According to vdW-DF-C09, a neutral Ag-on-Y antisite in MgYAg in P31m (27-atom cell) has a D(E) averaged from about 0.4 eV below to about 0.4 eV above EF of 0.800 states/eV per atom.

At the GGA-PBEsol level, the point defect P_C (next to 4 Nb and 2 Ta) in monoclinic NbTaC in P2/m, no. 10 (1 in 8) shows a D(E) averaged from about 0.4 eV below to about 0.4 eV above EF of 0.414 states/eV per atom.

At the GGA-PBE level, tetragonal KO3 in I4/mcm, no. 140 (remark: doubtful) shows a D(E) averaged from about 0.4 eV below to about 0.4 eV above EF of 0.662 states/eV per atom.

At the GGA-PBEsol level, trigonal MoN in P3m1, no. 156 shows a D(E) averaged from about 0.4 eV below to about 0.4 eV above EF of 0.534 states/eV per atom.

At the r²SCAN level, orthorhombic Ag3Sb in Pmm2, no. 25 shows a D(E) averaged from about 0.4 eV below to about 0.4 eV above EF of 0.288 states/eV per atom.

At the GGA-PBEsol level, orthorhombic Co2FeVN in Pmmm, no. 47 shows a D(E) averaged from about 0.4 eV below to about 0.4 eV above EF of 1.097 states/eV per atom, a DOS spin polarization near EF of -19.79 %, a largest local magnetic moment (spin contribution) of 1.663 Bohr magnetons and a ΔH_mix relative to VFe3N (P4/mmm) and VCo3N (P4/mmm) of -17.14 meV/atom.

At the GGA-PBE level, hexagonal W2TaN3 in P-6m2, no. 187 shows a D(E) averaged from about 0.4 eV below to about 0.4 eV above EF of 0.462 states/eV per atom.

At the LAK level, KBi2 in I41/amd (under +3.6% of biaxial strain in the (001) plane) (remark: doubtful: it relaxed to a cell whose proportions differ from the given one's by over 8%) shows a D(E) averaged from about 0.4 eV below to about 0.4 eV above EF of 0.535 states/eV per atom.

At the GGA-PBEsol level, AlNb2C MAX phase in P63/mmc, no. 194 shows a D(E) averaged from about 0.4 eV below to about 0.4 eV above EF of 0.356 states/eV per atom.

According to PW91, hexagonal CuCaP in P63/mmc, no. 194 (remark: doubtful) has a D(E) averaged from about 0.4 eV below to about 0.4 eV above EF of 0.118 states/eV per atom.

According to DFT-LDA, the point defect Sb_As (site 3 of 5) in monoclinic Zr4As5P3 in Pm, no. 6 (10% Sb) has a D(E) averaged from about 0.4 eV below to about 0.4 eV above EF of 0.194 states/eV per atom.

According to GGA-PBE, the neutral point defect v_Al in hcp Al in P63/mmc, no. 194 (under -2.4% of biaxial strain in the (0001) plane, 36-atom cell) has a D(E) averaged from about 0.4 eV below to about 0.4 eV above EF of 0.382 states/eV per atom.

At the GGA-PBEsol level, the neutral point defect v_Al in trigonal AlGa3N3P in P3m1, no. 156 (32-atom cell) shows a D(E) averaged from about 0.4 eV below to about 0.4 eV above EF of 0.091 states/eV per atom.

At the WC level, orthorhombic VTiO4 in Cmmm, no. 65 shows a D(E) averaged from about 0.4 eV below to about 0.4 eV above EF of 0.420 states/eV per atom, a DOS spin polarization near EF of 90.92 % and a largest local magnetic moment (spin contribution) of 0.897 Bohr magnetons.

According to r²SCAN, the neutral point defect Ti_Ta in orthorhombic TaTiSi4 in F222, no. 22 (36-atom cell) has a D(E) averaged from about 0.4 eV below to about 0.4 eV above EF of 0.261 states/eV per atom.

At the r²SCAN+rVV10 level, the point defect Bi_Nb in a sheet of WNbSe4 (25% Bi) shows a D(E) averaged from about 0.4 eV below to about 0.4 eV above EF of 0.285 states/eV per atom.

According to revTPSS, orthorhombic MnVB in Fmmm, no. 69 has a D(E) averaged from about 0.4 eV below to about 0.4 eV above EF of 0.840 states/eV per atom, a DOS spin polarization near EF of 5.16 % and a largest local magnetic moment (spin contribution) of 0.636 Bohr magnetons.

According to WC, orthorhombic NbTa2CN2 in Amm2, no. 38 has a D(E) averaged from about 0.4 eV below to about 0.4 eV above EF of 0.237 states/eV per atom.

According to LAK, Pt4Ag4Mg3Pb in Pmm2 has a D(E) averaged from about 0.4 eV below to about 0.4 eV above EF of 0.336 states/eV per atom.

According to DFT-LDA, As substituting for Ge in Y2Al2GeSi in C2/m (25% As) has a D(E) averaged from about 0.4 eV below to about 0.4 eV above EF of 0.304 states/eV per atom.

According to GGA-PBE, a neutral Os vacancy in Zr2OsCu in P4/mmm (32-atom cell) has a D(E) averaged from about 0.4 eV below to about 0.4 eV above EF of 0.813 states/eV per atom.

According to RPBE, the neutral point defect Si_i in orthorhombic NiCo3Si8 in Pmmm, no. 47 (24-atom cell) has a D(E) averaged from about 0.4 eV below to about 0.4 eV above EF of 0.196 states/eV per atom.

At the GGA-PBEsol level, the point defect Zn_Al in A15 AlNb3 in Pm-3n, no. 223 (25% Zn) shows a D(E) averaged from about 0.4 eV below to about 0.4 eV above EF of 1.262 states/eV per atom.

According to GGA-PBEsol, the neutral point defect C_Si (next to 3 C) in triclinic Si5C3 in P1, no. 1 (32-atom cell) (remark: doubtful: it relaxed to a cell whose proportions differ from the given one's by over 8%) has a D(E) averaged from about 0.4 eV below to about 0.4 eV above EF of 0.125 states/eV per atom.

According to MS2, tetragonal PdPt4Co5 in P4/mmm, no. 123 has a D(E) averaged from about 0.4 eV below to about 0.4 eV above EF of 0.697 states/eV per atom, a DOS spin polarization near EF of -39.60 % and a largest local magnetic moment (spin contribution) of 1.968 Bohr magnetons.

At the revPBE level, a neutral Ti-on-Cu antisite in TiCu in P4/nmm (under -1.5% of biaxial strain in the (001) plane, 32-atom cell) shows a D(E) averaged from about 0.4 eV below to about 0.4 eV above EF of 0.728 states/eV per atom.

According to GGA-PBE, monoclinic Ta3Hf2C5 in C2/m, no. 12 has a D(E) averaged from about 0.4 eV below to about 0.4 eV above EF of 0.268 states/eV per atom.

According to GGA-PBEsol, B substituting for C (site 3 of 6) in NbSi5C6 in P3m1 (16.7% B) has a D(E) averaged from about 0.4 eV below to about 0.4 eV above EF of 0.097 states/eV per atom.

According to r²SCAN+rVV10, hexagonal VSe in P63/mmc, no. 194 (remark: not the ground state) has a D(E) averaged from about 0.4 eV below to about 0.4 eV above EF of 0.409 states/eV per atom, a DOS spin polarization near EF of 26.22 % and a largest local magnetic moment (spin contribution) of 2.313 Bohr magnetons.

At the vdW-DF-cx level, orthorhombic Mo2ZrHfSi2 in Pmc21, no. 26 shows a D(E) averaged from about 0.4 eV below to about 0.4 eV above EF of 0.463 states/eV per atom.

According to DFT-LDA, the point defect Sb_Ta (site 3 of 3) in trigonal MoTaCN in P3m1, no. 156 (16.7% Sb) has a D(E) averaged from about 0.4 eV below to about 0.4 eV above EF of 0.388 states/eV per atom.

At the GGA-PBE level, Al substituting for Si in MoNiSi in F-43m (1 in 8) shows a D(E) averaged from about 0.4 eV below to about 0.4 eV above EF of 1.007 states/eV per atom, a DOS spin polarization near EF of 23.74 %, a cell spin magnetic moment of 12.03 Bohr magnetons and a largest local magnetic moment (spin contribution) of 1.092 Bohr magnetons.